Compound & Functional & Remark & Reaction energy at infinite separation of the adsorbed species [eV] \\
\hline
dissociation step *W(CH$_3$)$_2$(CH) → *W(CH$_3$)(CH) + *CH$_3$ on the (110) facet of W & optB88-vdW//rev-vdW-DF2 & this method puts whole depositions too far uphill & -0.23 \\